Formula & Case & Method & Remark & NQCC C_Q for ¹⁷O [MHz] & EFG tensor asymmetry \\
\hline
low-density non-crystalline InGaZnO$_{4}$ (mass density 4.75 g/cm³) & O atom (bonded to 1 Ga and 2 Zn; 3.45 Å from the defect) at an O vacancy holding two H (charge +2; as one H on metal and a hydroxyl; the missing O was bonded to 2 In and 1 Ga; nearest metals Ga at 1.7 Å, In at 2.0 Å, In at 2.3 Å, In at 3.6 Å and Zn at 4.6 Å) & DFT-r2SCAN & such values missed their lab check; a learned potential made the glass & 5.49 & 0.26 \\